First-principles data

PBEsol ΔSCF on r2SCAN+rVV10 geometries run on hydroxylated m-ZrO2(-111) at a bridging OH coverage of 4.5 nm⁻², surface Zr atom (bonded to 6 O, and to Cl of the adsorbate; 1.6 Å below the adsorbate-free surface's top heavy atom; one of 2 alike) beside reacted Si(nPr)Cl3 (split into C3H7Cl2Si (on O and Zr) and Cl (on Zr)), coverage 0.75 per nm² (remark: its lab check passed, but had no case like this; its calibration, in a metal, may not carry over; other products may be lower; less sure for a transition metal in a compound) finished: Zr 3d5/2 XPS peak position on a binding-energy scale zeroed at the adsorbate-free surface's vacuum level and calibrated with one measured line = 185.87 eV